Simulation summary

compound	symmetry	system	theory	remark	formation energy per atom [eV/atom]	lab value
orthorhombic Fe5Pd6Ge	Immm	-	PBEsol	-	-0.11	-
tetragonal TaMnNi2	P4/mmm	-	r2SCAN	-	-0.20	-
PdNiCuSb	Pmmm	-	PBEsol	-	-0.16	-
monoclinic K4ThS4	C2/m	-	SCAN	doubtful: it includes the strain energy of another functional's geometry	-1.69	-
CaSiSe3	Pm-3m	-	MACE-MPA-0 (machine-learned potential)	-	-0.59	-
InGa5P3Sb3	P3m1	-	PBEsol	-	-0.13	-
cubic Ru3Ga	Fm-3m	-	LDA	doubtful: it includes the strain energy of another functional's geometry	0.17	-
tetragonal MgCo2Sn	P4/mmm	-	RPA@r2SCAN	doubtful: it includes the strain energy of another functional's geometry	0.00	-
tetragonal MgSc2Ir	P4/mmm	-	LDA	-	-0.57	-
tetragonal MgAg5Al4	P4/mmm	-	LDA	doubtful: it relaxed to a cell whose proportions differ from the given one's by over 8%	-0.12	-
HgSnSTe	I-4m2	-	r2SCAN	-	-0.17	-
rhombohedral BaPdCl6	R-3m	-	r2SCAN+D3(BJ)	-	-1.47	-
tetragonal Cu5AgSe	P4/mmm	-	r2SCAN+rVV10	-	0.08	-
tetragonal Ca2Ni4AgAs3	P-4m2	-	PET-OMat-S (machine-learned potential)	-	-0.53	-
tetragonal Ti8AgAuAl6	I4/mmm	-	MACE-MPA-0 (machine-learned potential)	-	-0.36	-
hexagonal AlP	P6_3/mmc	-	RPA@r2SCAN	doubtful: it includes the strain energy of another functional's geometry	-0.49	AlP (F-43m): formation enthalpy -39.3 kcal/mol (298 K)
hexagonal Zr4MoN3	P6_3/mmc	-	LAK	doubtful: it includes the strain energy of another functional's geometry	-1.26	-
trigonal BaPbRu2O6	P3m1	-	vdW-DF2	doubtful: it includes the strain energy of another functional's geometry	-1.66	-
WC-type ZrSe	P-6m2	-	PBEsol	-	-1.47	-
rhombohedral TiGaCl6	R-3	-	LDA	doubtful: it includes the strain energy of another functional's geometry	-1.51	-
Fe2Cu3Ge	P63/mmc	-	SevenNet-0 (machine-learned potential)	-	0.15	-
orthorhombic Cr3BP	Cmcm	-	r2SCAN	doubtful: it includes the strain energy of another functional's geometry	-0.03	-
orthorhombic YWP3	Cmcm	-	MS2	doubtful: it includes the strain energy of another functional's geometry	-0.28	-
trigonal Hg2CdTe3	P-3m1	-	HSE06	-	-0.16	-
Cs4CdZnSn2	C2/m	-	revTPSS	doubtful: it includes the strain energy of another functional's geometry	-0.17	-
NbTaCo3Ir	R3m	-	LDA	doubtful: it includes the strain energy of another functional's geometry	-0.32	-
tetragonal Cr2N	P4_2/mnm	-	LDA	doubtful: it includes the strain energy of another functional's geometry	-0.62	Cr2N (P-31m): formation enthalpy -25.2 kcal/mol (298 K)
Ru5Ge	Cmmm	-	optPBE-vdW	doubtful: it includes the strain energy of another functional's geometry	0.13	-
trigonal Ga4N2PAs	P3m1	P3m1 order with 30% unlike pairs	PBEsol	-	-0.19	-
rhombohedral Ba2ScBiO6	R-3	-	WC	doubtful: it includes the strain energy of another functional's geometry	-2.54	-
orthorhombic In2Se	Pnnm	-	SevenNet-0 (machine-learned potential)	-	-0.28	-
orthorhombic CsInZnSe2	Cmme	-	MACE-MPA-0 (machine-learned potential)	-	-0.66	-